DD-PBE0 on HSE06 geometries predicts that N on O's site next to a vacancy of O in α-Al2O3 (space group R-3c) (charge +2, spin 1/2, about C1 symmetry, nucleus: Al with 4 O at 1.75 to 1.96 Å and 1 N at 1.86 Å, 1.86 Å from the atom with the most spin) (remark: the sign means little, as η is near 1) has a quadrupole coupling eQVzz/h of ²⁷Al of 7.78 MHz. DFT-HSE06 gives a vacancy on the N sublattice neighboring a vacancy on the Al sublattice in wurtzite aluminium nitride (charge +3, spin 3/2, about Cs symmetry, nucleus: Al with 4 N at 1.87 to 1.89 Å, 1.89 Å from the atom with the most spin, mean of 2 alike, the lower in isotropic coupling's size of 2 such) (remark: a state with opposed spins is lower; the ground state is unsure) a quadrupole coupling eQVzz/h of ²⁷Al of 3.24 MHz, a field-gradient asymmetry η of 0.82, a net spin on the atom (in its Voronoi cell) of 0.001 electrons, a net s spin on the atom (in its PAW sphere) of -0.003 electrons, a net p spin on the atom (in its PAW sphere) of -0.005 electrons and a net d spin on the atom (in its PAW sphere) of 0.004 electrons.